First-principles data

Sc4CoRu3C8 [I-42m, tetragonal], under 6 GPa | DFT (PBEsol) | density of states within about 0.4 eV of the Fermi energy: 0.420 states/eV per atom
Ti8Mn3Ag [P4/mmm] | HSE06 hybrid DFT | density of states within about 0.4 eV of the Fermi energy: 0.666 states/eV per atom
VSn2PtSe8 [P-3m1, trigonal] | DFT-LDA | density of states within about 0.4 eV of the Fermi energy: 0.366 states/eV per atom | spin polarisation in the vicinity of the Fermi level: 51.93 % | maximum local spin moment: 1.266 μ_B
VPt4Se8Te2 [P3m1, trigonal] | r²SCAN+D3(BJ) | density of states within about 0.4 eV of the Fermi energy: 0.318 states/eV per atom | spin polarisation in the vicinity of the Fermi level: 40.92 % | maximum local spin moment: 1.765 μ_B
MgNi2O5 [Cmcm], spins alternating (110) planes | DFT (PBEsol) | density of states within about 0.4 eV of the Fermi energy: 0.547 states/eV per atom | maximum local spin moment: 0.635 μ_B | energy with respect to the ferromagnetically initialized state: -11.51 meV per Ni atom
ScSb2 [P4/nmm, tetragonal], constrained to the USb2 lattice | HSE06 hybrid DFT | density of states within about 0.4 eV of the Fermi energy: 0.592 states/eV per atom
LaRuIrAsP [C2221, orthorhombic] | HSE06 hybrid DFT | density of states within about 0.4 eV of the Fermi energy: 0.339 states/eV per atom
NiZn13 [C2/m, monoclinic] | vdW-DF-cx | density of states within about 0.4 eV of the Fermi energy: 0.235 states/eV per atom
TiSn3S6Te2 [P3m1, trigonal] | r²SCAN-L | density of states within about 0.4 eV of the Fermi energy: 0.283 states/eV per atom
Pt4AuNi5 [P4/mmm], no spin | HISS | density of states within about 0.4 eV of the Fermi energy: 0.981 states/eV per atom
Ba3CrN3 [Cmcm, orthorhombic] | MS-B86bl | density of states within about 0.4 eV of the Fermi energy: 0.462 states/eV per atom
Rh2Pt4In7Sn [Pm], +1.6% uniaxial strain along [100] | AM05 | density of states within about 0.4 eV of the Fermi energy: 0.510 states/eV per atom
FeMnCo2Pt8 [P-31m, trigonal], constrained to the FeMnCo2Ni8 lattice | r2SCAN meta-GGA | density of states within about 0.4 eV of the Fermi energy: 0.699 states/eV per atom | spin polarisation in the vicinity of the Fermi level: -7.98 % | maximum local spin moment: 2.988 μ_B
YSb2 [P4/nmm, tetragonal] | HSE06 hybrid DFT | density of states within about 0.4 eV of the Fermi energy: 0.464 states/eV per atom
HfZrSbAs [P-6m2, hexagonal] | HSE06 hybrid DFT | density of states within about 0.4 eV of the Fermi energy: 0.230 states/eV per atom
Rh5Co [P4/mmm, tetragonal] | MS1 | density of states within about 0.4 eV of the Fermi energy: 1.199 states/eV per atom | spin polarisation in the vicinity of the Fermi level: -3.80 % | maximum local spin moment: 1.950 μ_B